{"formula": "Ge", "case": "substitutional O atom, -2 charge state, O relaxes to an interstitial-like position next to the vacated site", "xc": "hybrid DFT (HSE06)", "remark": "rough, as its electronic state depends on the k-points; rough, as an atom is too loosely held to be harmonic; rough, as it relaxed to another structure than r2SCAN's; that move may be an artifact of one k-point", "O–Ge bond-stretching force constant k (2 closest Ge among the neighbours of O and of its original site) [eV/Å²]": 12.7, "longitudinal spring constant between oxygen and its 3rd nearest germanium atom among the neighbors of its relaxed and initial positions [eV/Å²]": 0.1, "O–Ge stretching force constant for the 4th to 5th nearest Ge among the neighbors of O and of its initial site [eV/Å²]": 0.8, "stretching constant k(O–Ge) for the 6th nearest Ge among atoms neighboring O or its starting site [eV/Å²]": 0.4}